DFT results

- Mo (Im-3m), Ta_Mo at the 1/2⟨111⟩ screw dislocation, b = 1/2⟨111⟩, ξ ∥ ⟨111⟩, defect repeated periodically every 8.1 Å along the line: PBEsol Ta nearest-neighbour distance at the dislocation core 2.68 angstrom, net charge of Ta at the dislocation core from Löwdin population analysis 0.04 e, separation between the most favourable binding site and the centre of the dislocation core 5.3 angstrom, excess Voronoi cell volume at its preferred segregation site in the solute-free core 0.6 %
- W (Im-3m), Ta_W at the 1/2⟨111⟩ screw dislocation, b = 1/2⟨111⟩, ξ ∥ ⟨111⟩, defect repeated periodically every 8.2 Å along the line: PBEsol nearest-neighbor distance of Ta in the bulk 2.75 angstrom, Löwdin partial charge of Ta in bulk material 0.07 e
- Co (P63/mmc), substitutional Ta on the Co site at a prismatic ⟨a⟩ edge dislocation, Burgers vector b = 1/3⟨11-20⟩, dislocation line ∥ [0001], glide plane (1-100), defect spacing along the line 8.2 Å: RPBE nearest-neighbor distance of Ta in the bulk 2.58 angstrom, Löwdin partial charge of Ta in bulk material -0.16 e, m_Hirshfeld(Ta) in the bulk 0.55 Bohr magnetons